DFT results

Crystal, Space group, Case, Method, Remark, Surface energy per unit area [J m⁻²]
titanium tritelluride(100), "P21/m, no. 11", -, rev-vdW-DF2, -, 0.29
Ge2SiS6, Ibam, (112) surface, r2SCAN, perhaps lowered by a distortion, 0.39
YCo2B2(103), "I4/mmm, no. 139", non-spin-polarized, r2SCAN, -, 2.23
gamma-Li8Ag5(321), -, -, r2SCAN, -, 0.72
ordered Sn0.125Ge0.875(210), "P-43m, no. 215", -, r2SCAN+rVV10, -, 1.14
SrAl(HAsO4)(AsO4)·2H2O(001), "P21, no. 4", -, r2SCAN+rVV10, -, 0.62
Ag2GeS3(100), "Cmc21, no. 36", -, r2SCAN, -, 0.18
Hg7AuIn32Se24(-111), "P1, no. 1", -, r2SCAN+rVV10, -, 0.44
Sr3Al2As4, C2/c, (100) surface, r2SCAN, -, 0.63
Ag2PbGeSe4(011), "I222, no. 23", -, r2SCAN+rVV10, -, 0.36
tetragonal beta-bismuth sesquioxide(110), -, -, r2SCAN, -, 0.40
orthorhombic bismuth chromite(100), -, -, r2SCAN, -, 1.16